crystal  symmetry  system  functional  result
CuAlTeSe  I212121  electrons  r²SCAN with spin–orbit coupling  max. power factor/τ (T = 300 K) 1.6 ×10¹⁰ W/(m K² s); max. power factor/τ (T = 600 K) 7.6 ×10¹⁰ W/(m K² s); max. power factor/τ (T = 900 K) 18 ×10¹⁰ W/(m K² s)
RbFe₂S₃  Cmcm  -  r2SCAN  net magnetic moment μ 0.00 μB per atom